{"formula": "the (31-41) twin boundary in hcp Os", "xc": "r2SCAN", "radius of the largest interstitial hole, to the nearest nucleus [Å]": 2.08}
{"formula": "fcc Rh Σ3 (112)[1-10] symmetric tilt grain boundary", "xc": "r2SCAN", "radius of the largest interstitial hole, to the nearest nucleus [Å]": 2.03}